First-principles data

Crystal; Case; Theory; Remark; Transition level above valence band of amorphous In2O3 (+2/0) [eV]; Transition level below conduction band of amorphous In2O3 (+2/0) [eV]; Transition level above valence band of amorphous HfO2 (+2/0) [eV]; Transition level below conduction band of amorphous HfO2 (+2/0) [eV]
interstitial-type O defect near the boundary of non-crystalline HfO₂ on non-crystalline In₂O₃; distance to interface 1 = 1.4 Å, in a-In₂O₃, local coordination 2 In + 1 O at q = +2, 4 In at q = -2; HSE06; "one site in one model; the glass itself may hold the carrier; includes a wider rearrangement of the stack; the defect moves or rebonds away from this site; not converged with the cell's size; its depth differs with its charge; this method missed its lab check"; 1.31; 0.73; 1.58; 3.97